Calculated properties

Ga2PdIrCa (P4/nmm) / DFT (r2SCAN) / elastic constant (C11): 139 GPa / elastic constant (C12): 86.0 GPa / elastic constant (C13): 111 GPa / elastic constant (C33): 161 GPa / elastic constant (C44): 34.1 GPa / elastic constant (C66): 32.7 GPa
HfU2Na3N6 (C2/m) / DFT (r2SCAN) / mean Bader basin volume (Na): 8.8 Å³ / mean Bader basin volume (U): 15.9 Å³ / mean Bader basin volume (Hf): 11.4 Å³ / mean Bader basin volume (N): 16.6 Å³
PdCaF5 (Immm) / DFT (r2SCAN) / mean electron mass: 2.10 m_e
C15H6BrF4N (P-1) / r²SCAN+rVV10 / hole mass (at 18° from c): 1.3 m_e / hole mass (at 22° from b): 7.1 m_e / hole mass (at 14° from the normal to the bc plane): 42 m_e
MgBaF4 (Cmcm) / r²SCAN shifted to the HSE06 gap / refractive index at 589 nm (along a): 1.50 / refractive index at 589 nm (along b): 1.49 / refractive index at 589 nm (along c): 1.50; vs lab value: MgBaF4 (Cmc21): refractive index 1.4742 (single crystal, at 532 nm, greatest principal value, 298 K), refractive index 1.4604 (at 1064 nm, along c)
LaTaNbRu2 (I-4m2) / DFT (r2SCAN) / permittivity at 633 nm (ε1): 4.8 / permittivity at 633 nm (ε2): 24
MnSe2 (Cmce) / r²SCAN+rVV10 / states at the Fermi level: 0.26 per eV per atom
Zn2Ru2YC (P4/mmm) / DFT (r2SCAN) (remark: metallic, and in good metals electrons carry most of the heat) / bulk over shear modulus: 1.92 / longitudinal sound speed: 6.03 km/s / transverse sound speed: 3.34 km/s / mean sound speed: 3.72 km/s / Debye temperature: 450 K / minimum lattice thermal conductivity: 1.2 W/(m K)
Ni9Se8 (Fm-3m) / DFT (r2SCAN) / states at the Fermi level: 0.69 per eV per atom
Ga8Pd4Ba (I4/mmm) / DFT (r2SCAN) / states at the Fermi level: 0.31 per eV per atom
PtIrW2 (Pmmm) / DFT (r2SCAN) / bulk modulus: 337 GPa
Cu2LaSiP (I4mm) / DFT (r2SCAN) / mean Bader charge (La): 1.54 e / mean Bader charge (Cu): -0.09 e / mean Bader charge (Si): -0.08 e / mean Bader charge (P): -1.28 e